DFT results

Calculations on Pb$_2$Sn$_2$HgS$_5$ (No. 8) (Cm configuration, 62% heteroatomic pairs) with HSE (remark: doubtful: it includes the strain energy of another functional's geometry) yield a total energy with respect to the Cm configuration with 14% unlike-atom pairs of -3.681 meV atom⁻¹.
With r²SCAN, we obtain for Sc$_3$Cu$_4$ (No. 139) (biaxial ε$_∥$ = +1.6%, (001) plane) a net magnetic moment μ of 0.15 μB/atom.